DFT results

| Compound | Space group | System | Theory | Remark | Result |
|---|---|---|---|---|---|
| Co4Ni5Pt | Amm2 | +3.6% shear deformation between [100] and [001] | CHGNet 0.3.0 (machine-learned potential) | - | E(ε) − E(0) 3.544 meV/atom; stress in shear 2.856 GPa |
| Ti3Ni13 | P-6m2 | - | r2SCAN meta-GGA | doubtful: it includes the strain energy of another functional's geometry | formation energy from the elements -0.31 eV atom⁻¹ |
| TaCu5 | C2/m | - | SOGGA | - | D(E) averaged from about 0.2 eV below to about 0.2 eV above EF 0.380 states/eV per atom |
| Fe2NiAlC | P4/mmm | - | r2SCAN meta-GGA | doubtful; without LO-TO splitting | maximum zone-center phonon frequency (no LO-TO splitting) 679 cm-1 |
| Ca2RuPdZn | Imm2 | - | SOGGA11 | - | formation energy from the elements -0.24 eV atom⁻¹ |
| CdAl2O4 | Imma | (001) in-plane biaxial strain of +4.5% | MACE-MPA-0 (machine-learned potential) | - | E(ε) − E(0) 29.43 meV/atom; average in-plane stress (tensile positive) 8.861 GPa |
| InGaMgO4 | R3m | - | r2SCAN meta-GGA | - | lattice parameter a 3.343 Å; length of lattice vector c 25.28 Å; crystallographic density Dx 5.556 g/cm3; average nearest-neighbor distance 1.986 Å; min. O–1NN distance 1.928 Å; longest O–X distance (X = first-shell neighbor) 2.189 Å |
| Ga2S2Te | I41md | - | r2SCAN meta-GGA | - | computed band gap 2.47 eV |
| MgY3Al2 | P4/mmm | - | r²SCAN+rVV10 | - | D(E) averaged from about 0.2 eV below to about 0.2 eV above EF 0.488 states/eV per atom |
| wolframite-type GaTaO4 | - | (010) in-plane biaxial strain of +1% | HSE06 hybrid DFT | - | computed lowest direct bandgap 5.342 eV; E(ε) − E(0) 2.544 meV/atom; average in-plane stress (tensile positive) 3.827 GPa |
| SrHOCl | P63mc | - | DFT (PBEsol) | - | volume 18.1 A^3/atom |
| Sr6ZnAl | Cmmm | - | BEEF-vdW | - | volume 42.7 A^3/atom |
| Cs2PdHgBr6 | I4/mmm | -1% [100] uniaxial strain | HSE06 hybrid DFT | - | length of lattice vector c 11.45 Å; crystallographic density Dx 4.784 g/cm3; average nearest-neighbor distance 2.760 Å; min. Br–1NN distance 2.451 Å; longest Br–X distance (X = first-shell neighbor) 2.458 Å; mean ε_trans 0.288 % |
| CdMnOS | Pmmn | parallel spin configuration | OFR2 | - | D(E) averaged from about 0.4 eV below to about 0.4 eV above EF 0.287 states/eV per atom; spin polarization near the Fermi level 27.38 %; maximum local spin moment 4.037 μB |
| K2ScH5 | P4/mmm | - | DFT (PBEsol) | - | bulk modulus 16 GPa |
| AgCu2S2O10 | C2/m | -3% uniaxial strain along [010] | r2SCAN meta-GGA | - | E(ε) − E(0) 2.758 meV/atom; uniaxial stress (tension positive) -2.039 GPa |